crystal  space group  case  method  remark  result
FeTaO4  P21/c  (001) surface, 5.1 Å film  r2SCAN meta-GGA  not the ground state  highest spin magnetic moment among all atomic sites 4.067 Bohr magnetons
InScN2  Pna21  (010) surface, 7.0 Å film  RPBE  -  theoretical bandgap energy 1.7 eV
HfTaS2Se2  P2/m  2D sheet, 1-layer-thick film  DFT-LDA  -  electron work function 5.2 eV
Sb2Se2Te  R3m  2D sheet, 2 ML  DFT (PBE)  doubtful  electron affinity χ 4.0 eV
TaWMoS6  -  neutral sulfur vacancy (next to 1 Mo and 2 Ta) in a sheet, 27-atom supercell  DFT (PBEsol)  -  DOS within ~0.4 eV of EF 0.406 states/eV per atom
cerussite (lead carbonate)  -  (001) face, 12.8 Å thick  HSE06@PBE  -  electron affinity χ 2.3 eV
Ta2VNb3C6  C2/m  -  DFT (PBEsol)  -  average distance from Ta to its 6 nearest neighbors 2.200 Å; average distance from V to its 6 nearest neighbors 2.165 Å
NbAsP  C2/m  neutral phosphorus-on-arsenic antisite defect, 36-atom supercell, elemental reference states  r2SCAN meta-GGA  doubtful: it includes the strain energy of another functional's geometry  formation energy E_f -0.3 eV